{"compound": "dissociation of adsorbed H2 into 2 adsorbed H on Si-terminated NiSi2(111) precovered with Cl at 7.8 atoms/nm²", "system": "1.15 nm² cell", "method": "optB88-vdW//rev-vdW-DF2", "remark": "the same calculation in rev-vdW-DF2 missed its lab check on clean surfaces' barriers; a stray imaginary mode, so a lower structure may lie near; DFT didn't follow the whole path", "activation barrier from the adsorbed reactant [eV]": 1.18, "reverse activation barrier from the separately adsorbed products [eV]": 0.77, "energy of the transition state relative to the gas-phase reactant [eV]": 1.12}
{"compound": "GaN(10-10), with one F on each top Ga and one H on each top N", "system": "band of the antisymmetric Ga-N stretch of NH bonded to three Ga (11 modes per cell), 1.0 nm² cell", "method": "PBEsol", "remark": "not checked against measurements; less sure, as it couples to atoms that were held; rough, from few k-points", "infrared intensity (per cell, summed over both in-plane directions) [km/mol]": 1100}
{"compound": "(111) face of bare aluminum", "system": "ordered monolayer of the sulfonic acid C10H5F17O3S (R-SO3H → RSO3* + ½ H2, R = 1H,1H,2H,2H-perfluorodecyl), 3.63 molecules per nm², 1 per cell", "method": "BEEF-vdW on rev-vdW-DF2 geometries", "remark": "not checked against measurements", "work function of the uncoated surface [eV]": 4.28}
{"compound": "O interstitial near the amorphous Al2O3/amorphous In3GaZn2O8 interface", "system": "2.7 Å into the amorphous In3GaZn2O8 from interface 1, bonded to 1 In + 1 O + 1 Zn at charge +1, bonded to 2 Ga + 1 In at charge -2", "method": "HISS", "remark": "one site in one model; the defect moves or rebonds away from this site; not converged with the cell's size; its depth differs with its charge; the same calculation in HSE06 missed its lab check", "effective correlation energy U (charge 0) [eV]": 1.21}
{"compound": "hydroxylated monoclinic HfO2(-111), with 2.3 terminal OH and 2.3 bridging OH per nm²", "system": "band of the Si-O stretch of O bonded to Hf and Si (one mode per cell) at the reacting site after the step O-H* + SiH3(NSi2H6) → O-SiH3* + disilazane, 1.3 nm² cell", "method": "PBEsol", "remark": "the product may have lower forms", "mean length of the stretching bonds [Å]": 1.652}
{"compound": "alpha-Al2O3", "space_group": "R-3c", "system": "Ga on Al's site next to a vacancy of O, net spin 1 μB at charge +1 and 0 μB at charge 0", "method": "r2SCAN", "remark": "one charge is never the lowest (negative U)", "mass-weighted displacement ΔQ between the charge states (+1/0) [amu^½ Å]": 4.06, "largest displacement of an atom between the charge states (+1/0) [Å]": 0.46}
{"compound": "substitutional Ni at a site 3.0 Å below the Mo(100) surface", "method": "BEEF-vdW on rescaled rev-vdW-DF2 geometries", "remark": "the same calculation in rev-vdW-DF2 missed its lab check on pure metals", "substitution energy (Ni taken from ferromagnetic solid Ni, Mo returned to solid Mo) [eV]": 0.88}
{"compound": "gas-phase protonolysis TS for SiH2I2 + PH3 → PH2SiH2I + HI", "system": "singlet path", "method": "ωB97X-D3(BJ)", "Si-I distance (breaking bond) [Å]": 3.36, "Si-I Mayer bond order (breaking bond)": 0.20, "H-P distance (breaking bond) [Å]": 1.56, "H-P Mayer bond order (breaking bond)": 0.60, "Si-P distance (forming bond) [Å]": 2.25, "Si-P Mayer bond order (forming bond)": 0.92}
{"compound": "amorphous In-Ga mixed oxide with a molar In-to-Ga ratio of 1:2", "system": "O atom (of a hydroxyl; neighbours Ga at 1.98 Å (which has 5 O), In at 2.16 Å (6 O), In at 2.51 Å (7 O); H at 1.002 Å; 1.0 Å from the defect) at interstitial H (charge +1; as a hydroxyl; nearest metals Ga at 2.3 Å, Ga at 2.4 Å, In at 2.5 Å, Ga at 3.0 Å and In at 3.0 Å), 1 eV broadening, energy scale calibrated to ZnO's measured peak", "method": "r2SCAN with a full core hole", "remark": "not checked against measurements; a learned potential made the glass", "peak cross-section of the O K-edge absorption (the only peak) [Mb]": 1.28}
{"compound": "ZnS", "space_group": "F-43m", "system": "in tension along [111], other stresses relaxed", "method": "r2SCAN", "strain energy (at 1% tensile strain) [meV/atom]": 0.9, "strain energy (at 2.5% tensile strain) [meV/atom]": 5.0, "strain energy (at 5% tensile strain) [meV/atom]": 19.1, "strain energy (at 7.5% tensile strain) [meV/atom]": 41.8, "strain energy (at 10% tensile strain) [meV/atom]": 71.6, "strain energy (at 12.5% tensile strain) [meV/atom]": 107.3}
{"compound": "SiO2(101) (α-cristobalite, 4.9 single silanols/nm²)", "system": "reaction O-SiH3* + HCOOH → O-SiH2(O2CH)* + H2 (co-reactant's ligand exchange; following O-H* + SiH3(NiPr2) → O-SiH3* + HNiPr2; the grafted Si is bonded to one O of the surface), 1.63 nm² cell", "method": "r2SCAN+rVV10", "remark": "charges from the smooth valence density", "Bader charge of the reacting Si atom at the transition state [e]": 2.89}
{"compound": "amorphous In-Zn mixed oxide with a molar In-to-Zn ratio of 1:5", "system": "O atom (bonded to 4 Zn; 2.88 Å from the defect) at two interstitial H from a split H2 (charge 0; as one H on metal and a hydroxyl; the metals nearest to either H are Zn at 1.6 Å, Zn at 2.4 Å, Zn at 2.5 Å, In at 2.6 Å and In at 2.7 Å)", "method": "LAK on r2SCAN geometries", "remark": "such values missed their lab check; a learned potential made the glass; includes a lasting rearrangement of the glass", "quadrupole coupling C_Q of ¹⁷O [MHz]": -1.50}
{"compound": "Sn-substituted wurtzite ZnO (cation-site fraction 4.17%) with compensating cation vacancies (cation-site fraction 4.17%)", "system": "stress-free, one quasi-random Zn44Sn2O48 cell, uniform polarization reversal through the layered hexagonal structure", "method": "PBEsol", "remark": "the same calculation in r2SCAN+rVV10 missed its lab check; real films switch at far lower fields", "intrinsic coercive field from the path's steepest slope (forward) [MV/cm]": 11.4, "intrinsic coercive field from the path's steepest slope (backward) [MV/cm]": 12.3}
{"compound": "aqueous-phase acidic hydrolysis of the silicon–nitrogen bond by H3O⁺ in silicon nitride modeled as the Si(NH2)3-NH2 cluster", "system": "2 further explicit waters, etchant at 1 mol/L, an alternative to the lowest path found, associative path", "method": "ωB97M-V/SMD//B3LYP-D4", "remark": "this method missed its lab check; ωB97M-V's Si-N barriers are far below those from measured etch rates", "Gibbs energy barrier at 25 °C (largest rise from the reactants or any minimum reached first) [kJ/mol]": 34.6}
{"compound": "amorphous In-Zn oxide (In:Zn = 2:1)", "system": "O atom (of a hydroxyl; neighbours Zn at 2.00 Å (which has 4 O), Zn at 2.08 Å (5 O), In at 2.30 Å (6 O); H at 0.976 Å; 0.98 Å from the defect) at interstitial H (charge -1; as a hydroxyl; nearest metals Zn at 2.4 Å, Zn at 2.5 Å, In at 2.7 Å, In at 2.8 Å and In at 3.0 Å)", "method": "HSE06 ΔSCF on r2SCAN geometries", "remark": "a learned potential made the glass; metals trap two of the electrons, and in HSE06 such forms are almost never as stable as charge +1; includes a lasting rearrangement of the glass; without the cell's charged background, about 0.2 eV higher per unit of positive charge", "core-level O 1s binding-energy shift (relative to its element's mean in the defect-free film) [eV]": 1.13}
{"compound": "amorphous oxide with a metal composition of In:Ga:Zn = 2:3:1", "system": "O atom (bonded to 2 In and 1 Ga; 3.09 Å from the defect) at interstitial H (charge +1; as a hydroxyl; nearest metals Ga at 2.5 Å, In at 2.6 Å, Ga at 2.7 Å, In at 2.9 Å and Ga at 2.9 Å)", "method": "LAK on r2SCAN geometries", "remark": "such values missed their lab check; a learned potential made the glass", "quadrupole coupling C_Q of ¹⁷O [MHz]": 4.05}